{"formula": "Ni7P3", "sg": "R-3", "xc": "r2SCAN meta-GGA", "electronic density of states at the Fermi level N(E_F) [per eV per atom]": 0.42}